DFT results

amorphous SiO2 with 4.1 OH per nm², benzoic acid adsorbed, 1.45 nm² cell, gas at 10 Pa by transition-state theory on HSE06-D3(BJ)//r²SCAN+rVV10 (remark: not checked against measurements; one patch of a glass that a learned potential made; the slab has a lower form) -> log10(θ) at adsorption-desorption equilibrium for the intact molecule, 250 °C, reactions ignored -1.1